Calculated properties

Compound, Space group, System, Functional, Change in total cell magnetization due to one vacancy [μ_B]
Cu2WTe4, I-42m, neutral Cu vacancy, r2SCAN+rVV10, 0.00